DFT results

MgZn₃O₄ (P-43m), temperature: 300, grain: 20
functional: Boltzmann equation in PET-MAD, on a structure that the potential relaxed and DFT didn't
mean LTC in 20 nm grains at 300 K from Boltzmann transport calculations using a machine-learned force field: 7.47 W/m·K